Calculated properties

Task: estimate the HSE06+D3(BJ) result for C6H6ClNO (space group P21).
Answer: formation energy -0.2 eV/atom

Q: What does PET-OMat-S (machine-learned potential) give for Ga12W (space group Im-3)?
A: The Hill-averaged shear modulus G_H is 24.38 GPa, the E_Hill is 63.12 GPa, the c11 is 77.40 GPa, the c12 is 37.97 GPa, the c44 is 28.11 GPa and the Hill-averaged Poisson ratio is 0.294.

Q: What does GGA-PBEsol give for Pd6Ca2B (space group Fm-3m)?
A: The Hill-averaged Poisson ratio is 0.324, the longitudinal acoustic velocity (polycrystalline average) is 4.852 km/s, the polycrystalline transverse sound velocity is 2.474 km/s and the θ_D from elastic constants is 330.8 K.

Task: estimate the r2SCAN-L result for V2NaScO7 (space group C2) (on the lattice of ScAgV2O7).
Answer: calculated bandgap energy 3.1 eV

Task: estimate the r²SCAN result for Au8Rh (space group I4/mmm).
Answer: unit-cell parameter a 8.632 angstrom, cell length c 4.136 angstrom, mass density 18.09 g/cm^3, ⟨d_NN⟩ 2.842 angstrom, shortest center-to-vertex distance in the Rh coordination polyhedron 2.853 angstrom and largest Rh–ligand distance in the first coordination shell 2.877 angstrom

Task: estimate the MACE-MPA-0 (machine-learned potential) result for WYN3 (space group C2/m) (remark: doubtful: it relaxed to a cell whose proportions differ from the given one's by over 8%).
Answer: mean atomic volume 15 A^3/atom

Q: What does MGGAC give for Al5Ni3Pt2 (space group C2/m) (+3% biaxial strain in the (001) plane, other dimensions held)?
A: The N(E) within ~0.2 eV of E_F is 0.384 states/eV per atom.

Task: estimate the GGA-PBEsol result for ilmenite-type VCuO3 (space group R-3) (+1.5% uniaxial strain along [0001]).
Answer: mean atomic volume 10 A^3/atom

Q: What does BEEF-vdW give for Ni9Pd2Co (space group I4/mmm) (I4/mmm order with 67% unlike pairs) (remark: doubtful: it includes the strain energy of another functional's geometry)?
A: The energy relative to the ordered P4/mmm structure is 7.727 meV/atom.

Q: What does PET-OMat-S (machine-learned potential) give for Mo3Ti3CN5 (space group P3m1)?
A: The c11 is 433.3 GPa, the c12 is 183.2 GPa, the c13 is 238.4 GPa, the c33 is 400.9 GPa and the c44 is -68.71 GPa.

Task: estimate the GGA-PBEsol result for hexagonal β-CuCNS (-1.6% uniaxial strain along [1-100]).
Answer: m_e* 0.76 m₀

Q: What does MACE-MPA-0 (machine-learned potential) give for In2BAl2P5 (space group I-4m2)?
A: The B_0 is 84 GPa.

Task: estimate the r²SCAN result for Pd2CoZr3Ge3 (space group Amm2) (on the lattice of Ti3CoPd2Ge3).
Answer: N(E) within ~0.2 eV of E_F 0.620 states/eV per atom

Task: estimate the PET-OMAD-S+D3(BJ) (machine-learned potential) result for Ga2Al4P5As (space group Cm) (+3% biaxial strain in the (001) plane).
Answer: mean atomic volume 21 A^3/atom

Q: What does r2SCAN+rVV10 give for PtPdLu4N4 (space group Cmmm)?
A: The N(E) within ~0.2 eV of E_F is 0.074 states/eV per atom.

Q: What does LDA give for SnZrS3Te (space group P3m1)?
A: The formation energy is -0.9 eV/atom.